DFT results

| Compound | Case | Theory | Remark | Core-level Ga 2p3/2 binding-energy shift (relative to the substrate's own line) [eV] |
|---|---|---|---|---|
| clean amorphous InGaZnO4 | surface Ga atom (bonded to 4 O, and to S of the adsorbate; 1.7 Å below the adsorbate-free surface's top heavy atom) beside intact adsorbed H2S, coverage = 0.86/nm2 | HSE06 ΔSCF on r2SCAN+rVV10 geometries | its lab check passed, but had no case like this; one small patch, and a learned potential made the glass; at best metastable, as a reacted form is lower | -0.16 |
| hydroxyl-terminated beta-Ga2O3 (010) surface carrying 5.8 OH/nm² at terminal sites and 5.8 OH/nm² at bridging sites | surface Ga atom (bonded to 5 O; 1.9 Å below the surface's top heavy atom; one of 4 alike) | PBEsol ΔSCF on r2SCAN+rVV10 geometries | its lab check passed, but had no case like this | 0.12 |